{"formula": "amorphous indium zinc oxide (1:2 In:Zn) with one O replaced by N", "case": "charge +1, as N bonded to an O, with O bonded to Zn at 1.93 Å, In at 2.24 Å, In at 2.36 Å, and N bonded to Zn at 1.92 Å, Zn at 2.05 Å, In at 2.13 Å", "xc": "DFT-r2SCAN", "remark": "a learned potential made the glass", "O-N bond length [Å]": 1.529, "highest defect-mode frequency in the harmonic, fixed-host approximation [cm⁻¹]": 759, "Bader charge q_Bader of that O [e]": -0.92, "Bader charge q_Bader of that N [e]": -0.87}
{"formula": "substitutional nitrogen impurity (N_O) in amorphous In-Ga-Zn-O of composition In:Ga:Zn = 1:2:1", "case": "charge +1, as N bonded to an O, with O bonded to Ga at 1.94 Å, Zn at 2.16 Å, and N bonded to Ga at 1.96 Å, Ga at 2.04 Å, Ga at 2.06 Å", "xc": "DFT-r2SCAN", "remark": "a learned potential made the glass", "O-N bond length [Å]": 1.521, "highest defect-mode frequency in the harmonic, fixed-host approximation [cm⁻¹]": 767, "Bader charge q_Bader of that O [e]": -0.89, "Bader charge q_Bader of that N [e]": -0.92}
{"formula": "amorphous indium zinc oxide (1:1 In:Zn) with one O replaced by N", "case": "charge +1, as N bonded to an O, with O bonded to Zn at 2.07 Å, Zn at 2.07 Å, Zn at 2.26 Å, and N bonded to Zn at 1.92 Å, Zn at 1.95 Å, In at 2.18 Å", "xc": "DFT-r2SCAN", "remark": "a learned potential made the glass", "O-N bond length [Å]": 1.551, "highest defect-mode frequency in the harmonic, fixed-host approximation [cm⁻¹]": 726, "Bader charge q_Bader of that O [e]": -0.86, "Bader charge q_Bader of that N [e]": -0.88}
{"formula": "N on O's site in amorphous In-Zn oxide (In:Zn = 1:5)", "case": "charge +1, as N bonded to an O, with O bonded to In at 2.02 Å, Zn at 2.04 Å, and N bonded to Zn at 1.96 Å, Zn at 1.97 Å, In at 2.19 Å", "xc": "DFT-r2SCAN", "remark": "a learned potential made the glass", "O-N bond length [Å]": 1.527, "highest defect-mode frequency in the harmonic, fixed-host approximation [cm⁻¹]": 783, "Bader charge q_Bader of that O [e]": -0.87, "Bader charge q_Bader of that N [e]": -0.88}
{"formula": "nitrogen substituting for oxygen in amorphous InGaZnO₄ generated with a cooling rate of 3 K/ps", "case": "charge +1, as N bonded to an O, with O bonded to In at 2.13 Å, Zn at 2.41 Å, and N bonded to Ga at 1.85 Å, Zn at 2.00 Å, In at 2.12 Å", "xc": "DFT-r2SCAN", "remark": "a learned potential made the glass", "O-N bond length [Å]": 1.502, "highest defect-mode frequency in the harmonic, fixed-host approximation [cm⁻¹]": 794, "Bader charge q_Bader of that O [e]": -0.83, "Bader charge q_Bader of that N [e]": -0.91}
{"formula": "N on O's site in amorphous In-Ga oxide (In:Ga = 1:1)", "case": "charge +1, as N bonded to an O, with O bonded to Ga at 2.02 Å, In at 2.15 Å, In at 2.40 Å, and N bonded to Ga at 1.88 Å, In at 2.17 Å, In at 2.25 Å", "xc": "DFT-r2SCAN", "remark": "a learned potential made the glass", "O-N bond length [Å]": 1.486, "highest defect-mode frequency in the harmonic, fixed-host approximation [cm⁻¹]": 867, "Bader charge q_Bader of that O [e]": -0.91, "Bader charge q_Bader of that N [e]": -0.88}
{"formula": "substitutional nitrogen impurity (N_O) in amorphous In-Ga-Zn-O of composition In:Ga:Zn = 4:1:1", "case": "charge +1, as N bonded to an O, with O bonded to In at 2.14 Å, In at 2.24 Å, and N bonded to Ga at 1.91 Å, Zn at 2.08 Å, In at 2.27 Å", "xc": "DFT-r2SCAN", "remark": "a learned potential made the glass", "O-N bond length [Å]": 1.537, "highest defect-mode frequency in the harmonic, fixed-host approximation [cm⁻¹]": 773, "Bader charge q_Bader of that O [e]": -0.91, "Bader charge q_Bader of that N [e]": -0.91}
{"formula": "substitutional nitrogen impurity (N_O) in amorphous In-Ga-Zn-O of composition In:Ga:Zn = 3:1:2", "case": "charge +1, as N bonded to an O, with O bonded to In at 2.19 Å, Zn at 2.29 Å, and N bonded to In at 2.15 Å, In at 2.19 Å, In at 2.28 Å", "xc": "DFT-r2SCAN", "remark": "a learned potential made the glass", "O-N bond length [Å]": 1.511, "highest defect-mode frequency in the harmonic, fixed-host approximation [cm⁻¹]": 763, "Bader charge q_Bader of that O [e]": -0.87, "Bader charge q_Bader of that N [e]": -0.87}
{"formula": "N on O's site in amorphous In-Ga-Zn oxide (In:Ga:Zn = 2:1:3)", "case": "charge +1, as N bonded to an O, with O bonded to Zn at 2.03 Å, Zn at 2.05 Å, In at 2.28 Å, and N bonded to Zn at 2.10 Å, In at 2.14 Å, In at 2.21 Å", "xc": "DFT-r2SCAN", "remark": "a learned potential made the glass", "O-N bond length [Å]": 1.582, "highest defect-mode frequency in the harmonic, fixed-host approximation [cm⁻¹]": 704, "Bader charge q_Bader of that O [e]": -0.93, "Bader charge q_Bader of that N [e]": -0.89}
{"formula": "N on O's site in amorphous In-Zn oxide (In:Zn = 2:1)", "case": "charge +1, as N bonded to an O, with O bonded to In at 2.20 Å, In at 2.25 Å, and N bonded to In at 2.14 Å, In at 2.42 Å, In at 2.47 Å", "xc": "DFT-r2SCAN", "remark": "a learned potential made the glass", "O-N bond length [Å]": 1.512, "highest defect-mode frequency in the harmonic, fixed-host approximation [cm⁻¹]": 688, "Bader charge q_Bader of that O [e]": -0.86, "Bader charge q_Bader of that N [e]": -0.81}
{"formula": "substitutional nitrogen impurity (N_O) in amorphous In-Ga-Zn-O of composition In:Ga:Zn = 1:1:4", "case": "charge +1, as N bonded to an O, with O bonded to Zn at 1.89 Å, In at 2.17 Å, and N bonded to Zn at 1.93 Å, Zn at 2.00 Å, Zn at 2.02 Å, Zn at 2.49 Å", "xc": "DFT-r2SCAN", "remark": "a learned potential made the glass", "O-N bond length [Å]": 1.533, "highest defect-mode frequency in the harmonic, fixed-host approximation [cm⁻¹]": 754, "Bader charge q_Bader of that O [e]": -0.89, "Bader charge q_Bader of that N [e]": -0.87}
{"formula": "amorphous indium gallium oxide (2:1 In:Ga) with one O replaced by N", "case": "charge +1, as N bonded to an O, with O bonded to Ga at 1.91 Å, Ga at 2.11 Å, In at 2.44 Å, and N bonded to Ga at 1.96 Å, In at 2.19 Å, In at 2.27 Å", "xc": "DFT-r2SCAN", "remark": "a learned potential made the glass", "O-N bond length [Å]": 1.551, "highest defect-mode frequency in the harmonic, fixed-host approximation [cm⁻¹]": 764, "Bader charge q_Bader of that O [e]": -0.95, "Bader charge q_Bader of that N [e]": -0.89}
{"formula": "substitutional nitrogen impurity (N_O) in amorphous In-Ga-Zn-O of composition In:Ga:Zn = 2:1:1", "case": "charge +1, as N bonded to an O, with O bonded to Ga at 1.89 Å, In at 2.44 Å, In at 2.65 Å, and N bonded to Ga at 1.90 Å, Ga at 1.96 Å, Zn at 2.10 Å", "xc": "DFT-r2SCAN", "remark": "a learned potential made the glass", "O-N bond length [Å]": 1.528, "highest defect-mode frequency in the harmonic, fixed-host approximation [cm⁻¹]": 769, "Bader charge q_Bader of that O [e]": -0.90, "Bader charge q_Bader of that N [e]": -0.93}
{"formula": "substitutional nitrogen impurity (N_O) in amorphous In-Ga-Zn-O of composition In:Ga:Zn = 4:2:3", "case": "charge +1, as N bonded to an O, with O bonded to In at 2.11 Å, and N bonded to Ga at 1.87 Å, Zn at 1.95 Å, Zn at 1.98 Å", "xc": "DFT-r2SCAN", "remark": "a learned potential made the glass", "O-N bond length [Å]": 1.487, "highest defect-mode frequency in the harmonic, fixed-host approximation [cm⁻¹]": 860, "Bader charge q_Bader of that O [e]": -0.87, "Bader charge q_Bader of that N [e]": -0.92}
{"formula": "amorphous indium zinc oxide (1:3 In:Zn) with one O replaced by N", "case": "charge +1, as N bonded to an O, with O bonded to Zn at 1.97 Å, Zn at 2.03 Å, Zn at 2.13 Å, and N bonded to Zn at 2.00 Å, Zn at 2.03 Å, In at 2.13 Å", "xc": "DFT-r2SCAN", "remark": "a learned potential made the glass", "O-N bond length [Å]": 1.553, "highest defect-mode frequency in the harmonic, fixed-host approximation [cm⁻¹]": 716, "Bader charge q_Bader of that O [e]": -0.92, "Bader charge q_Bader of that N [e]": -0.88}
{"formula": "N on O's site in amorphous In-Ga-Zn oxide (In:Ga:Zn = 1:1:2)", "case": "charge +1, as N bonded to an O, with O bonded to Zn at 1.91 Å, In at 2.31 Å, and N bonded to Ga at 1.90 Å, Zn at 2.00 Å, Zn at 2.10 Å", "xc": "DFT-r2SCAN", "remark": "a learned potential made the glass; the holes would rather be in the valence band", "O-N bond length [Å]": 1.521, "highest defect-mode frequency in the harmonic, fixed-host approximation [cm⁻¹]": 781, "Bader charge q_Bader of that O [e]": -0.86, "Bader charge q_Bader of that N [e]": -0.91}